With r2SCAN meta-GGA, we obtain for C trapped at a vacancy in Ti (space group P63/mmc) (C next to 6 Ti, including the vacancy's formation, C taken from diamond) (remark: not checked against measurements; a site further from the vacancy may bind it more) a heat of solution without zero-point correction of 0.40 eV.